Computed values

Mg4Se3O (P-43m, #215), same cell size and shape as Mg4Te3O by DFT-r2SCAN (remark: without LO-TO splitting) => highest optical phonon frequency at Γ 301 1/cm
AgSn2 (R-3m, #166) by DFT-r2SCAN (remark: without LO-TO splitting) => highest optical phonon frequency at Γ 123 1/cm